Within r2SCAN meta-GGA, an extra Ru atom in amorphous ZrSiO4 (charge +1, mean over cells' lowest sites) (remark: a learned potential made the glass) is found to have a Bader charge of Ru of 0.76 e and a net spin moment of 1 μB.
A surface Ru atom (bonded to 6 Al and 4 Ru, and to 2 C and Co of the adsorbate; 0.2 Å above the adsorbate-free surface's top heavy atom; one of 2 alike) beside intact adsorbed CoCp2 on clean RuAl(110) (at a coverage of 1.00/nm²) was studied in r2SCAN on r2SCAN+rVV10 geometries (remark: partly dissociated, with a bond stretched by over 18%; may be in another magnetic state; at best metastable, as a reacted form is lower), where its Bader charge of Ru (ground state) equals -1.21 e and its Bader charge of Ru (with the core hole, counting its charge) equals -1.14 e.
an Ru atom dissolved interstitially in amorphous GeO2 (charge state +1, averaged over cells) was studied in r2SCAN meta-GGA (remark: a learned potential made the glass), where its Bader charge of Ru (at the start of migration) equals 1.27 e, its net spin moment (at the start of migration) equals 1 μB, its distance from Ru to its nearest atom (at the start of migration) equals 1.96 Å and its strain energy of the glass (at the start of migration) equals 4.86 eV.
A Ru atom (bonded to H and 10 C) of intact adsorbed (benzene)(1,3-cyclohexadiene)ruthenium on dried a-SiO2 slab with a free OH coverage of 1.4 nm⁻² and strained Si exposed at the surface (at a coverage of 0.69/nm²) was studied in r2SCAN on r2SCAN+rVV10 geometries (remark: one small patch, and a learned potential made the glass; the surface is metastable, as it has a lower form), where its Bader charge of Ru (ground state) equals 0.69 e, its Bader charge of Ru (with the core hole, counting its charge) equals 0.40 e and its adsorbate's gain of Bader electrons with the core hole (which overstates the charge transfer) equals 0.14.
Ru_i in a-SiCN:H ([H] = 21 at.%) (in the -1 charge state, mean over the most stable site of each cell) was studied in r2SCAN meta-GGA (remark: the glass is a bond-switching model; the guest binds to a flaw of the glass in some cells), where its Bader charge of Ru equals -0.12 e.
an Ru atom dissolved interstitially in amorphous AlN (charge state +1, averaged over cells) was studied in r2SCAN meta-GGA (remark: a learned potential made the glass), where its Bader charge of Ru (at the transition state of migration) equals -0.05 e.
A surface Ru atom (bonded to 9 Ru, and to 2 C of the adsorbate; 0.1 Å above the adsorbate-free surface's top heavy atom) beside intact adsorbed 2,2,6,6-tetramethyl-3,5-heptanedione (enol) on uncovered (0001) face of ruthenium (at a coverage of 0.63/nm²) was studied in r2SCAN on r2SCAN+rVV10 geometries, where its Bader charge of Ru (ground state) equals 0.08 e and its Bader charge of Ru (with the core hole, counting its charge) equals -0.22 e.
Within r2SCAN meta-GGA, an added Ru atom in HfN (space group Fm-3m) (having taken the site of one N, which it pushed off) is found to have a Bader charge of Ru of -1.43 e, a magnetic moment of Ru of 0 μB, a relaxation volume of 26.1 Å³, a shortest Ru-N distance of 1.95 Å and a shortest Ru-Hf distance of 2.36 Å.